Formula	Functional	Result
Pnma Ru4Si3(001) on Fd-3m LaRu2(110)	r2SCAN+rVV10	work of separation 4.65 J m⁻²; minimum distance across the interface d_min 2.40 angstrom; ΔΦ (Ru4Si3 relative to LaRu2) 0.994 eV
Cmcm FeAl6(001) covered by Fm-3m ZrN(100)	r2SCAN+rVV10	work of separation 1.86 J m⁻²; minimum distance across the interface d_min 1.94 angstrom; ΔΦ (ZrN relative to FeAl6) -2.09 eV
I41/amd CaCrO4(110) covered by Pmc21 InGaN2(100) [wurtzite (11-20)]	r2SCAN+rVV10	work of separation 0.848 J m⁻²; minimum distance across the interface d_min 1.97 angstrom; interface dipole potential step ΔV 0.871 eV
R-3 CaPdF6(12-32) covered by P63mc MgTe(10-10)	r2SCAN+rVV10	work of separation 2.42 J m⁻²; minimum distance across the interface d_min 1.85 angstrom; interface dipole potential step ΔV -1.61 eV